First-principles data

Formula; Space group; System; Method; Remark; Result
HfZrO4 (HZO); Pc; C_O–C_O pair, polar orthorhombic phase, Hf and Zr in alternate (001) planes, charge +4, at a 4-fold site of O, C1 symmetry, atom: the other of the defect's two C, with 1 C, 2 O, 2 Zr and 2 Hf as neighbours; r²SCAN; the structure may be metastable in r2SCAN; "on-site IFC along the stiffest principal axis (rest of the lattice fixed) 64.6 eV/Å²; intermediate principal value of the onsite force-constant tensor Φii (all other atoms clamped) 40.1 eV/Å²; lowest eigenvalue of the single-atom Hessian (all other atoms frozen) 18.7 eV/Å²"
cubic MgZn3Se4; P-43m; Ru_Zn defect, an ordered alloy; HSE06; -; PL band width W(300 K) for hole capture by the -1 state 0.25 eV
4H-SiC; P63mc; Be on Si's site next to Ti on Si's site, 4H polytype, charge 0, spin 1, on the hexagonal site of Si and the quasi-cubic site of Si, about Cs symmetry, nucleus: C with 1 Be at 1.79 Å and 3 Si at 1.87 to 1.88 Å, 3.16 Å from the atom with the most spin; r2SCAN on HSE06 geometries; -; spin density integrated over the atom's Voronoi cell 0.078 electrons
orthorhombic Si2N2O (disilicon dinitride oxide); Cmc2_1; Bi_Si defect, net spin 1 μB at charge -2 and 0 μB at charge -3, in a metastable form at charge -2; HSE06; "it has rearranged away from the named sites; one charge is never the lowest (negative U); the same atoms are lower as another defect; such energies were too low in their lab check"; "E_opt (vertical), electron photoionization to the conduction band from charge -3 2.41 eV; vertical emission energy for radiative capture of a hole by the defect in charge state -3 4.18 eV"
fluorinated m-HfO2(-111) slab with 18.3 F atoms per nm² of surface; -; "surface F atom (bonded to Hf; 0.5 Å below the adsorbate-free surface's top heavy atom) beside intact adsorbed NH3, coverage 0.76 per nm²"; PBEsol ΔSCF on r2SCAN+rVV10 geometries; "its lab check passed, but had no case like this; the surface is metastable, as it has a lower form; a bond of the surface opens"; F 1s binding energy (referenced to the vacuum level of the adsorbate-free surface, calibrated to one measured line) 691.11 eV
GaN (wurtzite), Sr content 8.33% and Hf content 8.33% of cation sites; -; stress-free, one quasi-random Ga40Sr4Hf4N48 cell; r2SCAN+rVV10; this method missed its lab check; "ion-clamped dielectric constant perpendicular to c 5.77; high-frequency relative permittivity ε∞ along c 5.95"
beta-Ga2O3; C2/m; Rh on Ga's site, on the Ga site with 6 O neighbours at a mean 2.00 Å, net spin 2 μB at charge +2 and 1 μB at charge +1; r2SCAN + one-dimensional multiphonon theory with HSE06 coupling; "one charge would lose its carrier to a band; the host also self-traps holes; the repulsion is overstated; such values missed their lab check badly, and real capture can be far faster"; hole capture cross section by direct multiphonon emission at 300 K for the defect in charge state +1 1.8e-24 cm²
rock-salt lead(II) selenide; -; Mg_Pb defect, with the pure elements as reservoirs; r2SCAN+rVV10 with HSE06 band edges; not checked against measurements; "defect formation energy with EF halfway between the VBM and CBM -1.21 eV; equilibrium charge state for a mid-gap Fermi level 0.00 e"
cubic GaAl3P4; P-43m; Mo_i defect, an ordered alloy; HSE06; -; "nearest-neighbour Mo–Al distance, charge state +2 2.56 Å; nearest-neighbour Mo–Ga distance, charge state +1 2.55 Å; nearest-neighbour Mo–Ga distance, charge state 0 2.50 Å"
amorphous indium-zinc oxide (5:1 In:Zn); -; "O atom (bonded to 3 In; 3.44 Å from the defect) at an O vacancy (charge 0; the missing O was bonded to 3 In; nearest metals In at 2.3 Å, In at 2.3 Å, In at 2.4 Å, In at 2.8 Å and In at 3.2 Å)"; HSE06 on r2SCAN geometries; "such values missed their lab check; a learned potential made the glass"; ¹⁷O quadrupole coupling C_Q (eQV_zz/h) 5.00 MHz
rhombohedral yttrium oxyfluoride; R-3m; Bi_Y defect; G0W0 from r2SCAN + r2SCAN relaxation energies; "spin-orbit coupling matters here, and is left out; the carriers may be the host's own; a charge may not be stable; the host's gap may be too narrow; not converged with the cell's size; not checked against measurements"; (2+/+) defect level above the top of the valence band 1.26 eV
amorphous indium gallium zinc oxide with an atomic ratio of In:Ga:Zn = 3:1:1; -; "O atom (neighbours Ga at 1.88 Å (which has 5 O), Zn at 1.95 Å (4 O), In at 2.11 Å (6 O); 2.21 Å from the defect) at an O vacancy (charge +2; the missing O was bonded to 1 In and 2 Ga; nearest metals Ga at 2.1 Å, Ga at 2.2 Å, In at 2.8 Å, In at 3.4 Å and In at 3.5 Å)"; HSE06 ΔSCF on r2SCAN geometries; "not checked against measurements; a learned potential made the glass; without the cell's charged background, about 0.2 eV higher per unit of positive charge"; ΔEB(O 1s) with respect to the pristine-film O average -0.13 eV
2H-molybdenum ditelluride; P6_3/mmc; Sn_Mo defect, with the pure elements as reservoirs; rev-vdW-DF2 with HSE06 band edges; not checked against measurements; "defect formation energy with EF halfway between the VBM and CBM 2.78 eV; equilibrium charge state for a mid-gap Fermi level -1 e"
H_fcc/Ru(0001) at θ_H = 1; -; "C atom (in C9H24NO3Si, which has no bond to the surface; bonded to 2 H, O and C; 3.9 Å above the adsorbate-free surface's top heavy atom) of reacted (3-aminopropyl)triethoxysilane (turned into C9H24NO3Si (with H from the slab, with no bond to the surface)), coverage 0.63 per nm²"; RPBE ΔSCF on r2SCAN+rVV10 geometries; "not checked against measurements; other products may be lower; the hole is probably overscreened in this small cell"; core-level C 1s binding-energy shift (relative to C bonded to 2 H, O and C in gaseous APTES, after adding the adsorbate-free surface's work function) -0.23 eV
β-Si3N4(10-10) with 4.5 NH2 and 4.5 NH per nm²; -; "C atom (bonded to 3 H and C; one of 2 alike) of intact adsorbed ZnEt2, coverage 0.76 per nm²"; PBEsol ΔSCF on r2SCAN+rVV10 geometries; not checked against measurements; core-level C 1s binding-energy shift relative to C bonded to 3 H and C in gaseous ZnEt2 -1.78 eV
O-site N near the a-HfO2/a-InGa3Zn2O8 interface; -; 1.5 Å into the amorphous InGa3Zn2O8 from interface 1, at a site bonded to 2 Ga + 1 Hf; HISS; "one site in one model; includes a wider rearrangement of the stack; not converged with the cell's size; an unsure charge correction; the same calculation in HSE06 missed its lab check"; effective correlation energy U for defect charge q = +1 0.27 eV
amorphous gallium-zinc oxide (5:1 Ga:Zn); -; hydroxyl's O at interstitial H (charge +1); r²SCAN; "such values missed their lab check; a learned potential made the glass; some sites include a lasting rearrangement of the glass"; "mean magnitude of the ¹⁷O quadrupolar coupling constant C_Q over 33 sites 6.48 MHz; 33-site minimum of the magnitude of C_Q = eQV_zz/h for O-17 3.52 MHz; maximum absolute nuclear quadrupole coupling constant C_Q of oxygen-17 among 33 sites 8.29 MHz; 1σ width of the distribution of oxygen-17 quadrupolar coupling (C_Q) magnitudes over 33 sites 1.08 MHz; mean absolute value of C_Q(O-17) over the 24 sites bonded to 2 Ga 6.64 MHz; mean abs(C_Q) of ¹⁷O bonded to 2 Ga and 1 Zn (3 sites) 6.54 MHz"
amorphous In-Ga oxide (In:Ga = 1:5); -; "O atom (neighbours Ga at 1.87 Å (which has 4 O), Ga at 1.90 Å (4 O), Ga at 2.03 Å (3 O); 2.57 Å from the defect) at an O vacancy holding one H (charge -1; as H on metal; the missing O was bonded to 1 In and 2 Ga; nearest metals In at 1.9 Å, Ga at 2.0 Å, Ga at 2.8 Å, Ga at 3.5 Å and Ga at 3.6 Å)"; r²SCAN; "not checked against measurements; a learned potential made the glass; it may ionize in a larger cell; metals trap two of the electrons, and in HSE06 such forms are almost never as stable as charge +1; without the cell's charged background, about 0.2 eV higher per unit of positive charge; with the core hole its sign may differ"; "initial-state ΔBE(O 1s) vs. the O mean in the defect-free film -0.11 eV; defect-induced initial-state shift in the O 1s binding energy of the same atom 0.92 eV"
a-InGaZnO4 at a low density of 5.24 g/cm³; -; "O atom (neighbours Ga at 1.82 Å (which has 4 O), In at 2.16 Å (5 O), In at 2.19 Å (6 O); 3.47 Å from the defect) at an O vacancy with one H 2.3 Å away (charge +1; as H on metal; the missing O was bonded to 1 In, 1 Ga and 1 Zn; the metals nearest to the vacant site are In at 2.1 Å, Zn at 2.4 Å, Ga at 3.3 Å, In at 3.5 Å and Zn at 3.7 Å)"; r²SCAN; "such values missed their lab check; a learned potential made the glass; includes a lasting rearrangement of the glass; the sign means little, as η is near 1"; "¹⁷O quadrupole coupling C_Q (eQV_zz/h) -4.32 MHz; EFG asymmetry parameter η 0.99"
reaction Cu(hfac)(vtms)(g) + 1/2 HCOOH(g) → Cu(s) + Hhfac(g) + vtms(g) + 1/2 CO2(g); -; Hhfac: hexafluoroacetylacetone (enol), hfac: hexafluoroacetylacetonate, vtms: vinyltrimethylsilane, SiC5H12; rev-vdW-DF2; this method missed its lab check, putting depositions too far uphill; "E_elec(products) − E_elec(reactants) -0.02 eV; free energy of reaction, ΔGr, at 200 °C and a partial pressure of 1 bar for each gas -0.89 eV; free energy of reaction, ΔGr, at 300 °C and a partial pressure of 1 bar for each gas -1.06 eV; free energy of reaction, ΔGr, at 400 °C and a partial pressure of 1 bar for each gas -1.23 eV"
reaction Ni(dmap)2* → Ni(dmap)* + dmap* on Ni/Si-terminated NiSi(111) precovered with 2.6 H per nm²; -; 1.54 nm² cell, dmap: 1-dimethylamino-2-propoxide; rev-vdW-DF2; this method missed its lab check on clean surfaces' barriers; "ETS − EIS, with the adsorbed reactant as initial state 0.35 eV; transition-state energy relative to the gas-phase reactant -3.64 eV"
(110) MgF2; -; ligand transfer F* + SiCl4 → Cl* + SiFCl3, which hands Cl to a top Mg atom (originally bonded to 5 F), 1.58 nm² cell; rev-vdW-DF2//r2SCAN+rVV10; "not checked against measurements; the ligand ends on another atom"; reaction energy from the most stable bound state found to the separated products 0.76 eV
zircon (ZrSiO4); -; F_O–Y_Zr pair, charge +1, spin 1/2, about C1 symmetry, nucleus: F with 1 Si at 1.66 Å, 1 Y at 2.34 Å and 1 Zr at 2.57 Å, part of the defect, 3.02 Å from the atom with the most spin; PBEsol on HSE06 geometries; -; spin density integrated over the atom's Voronoi cell 0.002 electrons
Si3N4 on the polar faces of Al0.25Ga0.75N; -; "N atom (bonded to 4 Si at 1.69 to 1.85 Å; 4.3 Å from the defect's centre; 3.4 Å into the amorphous Si3N4 from the interface at the N face (000-1) of Al0.25Ga0.75N) at an N vacancy (charge +3; 0.8 Å into the Al0.25Ga0.75N from the interface at the N face (000-1) of Al0.25Ga0.75N) in a stack"; PBEsol ΔSCF on HSE06 geometries; "atoms' shifts narrowly missed their lab check; one small model of the interface"; "N 1s BE shift vs. the same atom without the defect 1.87 eV; N 1s chemical shift due to initial-state effects, relative to the same atom in the defect-free system 1.96 eV; final-state contribution to the N 1s core-level shift relative to the same atom without the defect -0.09 eV"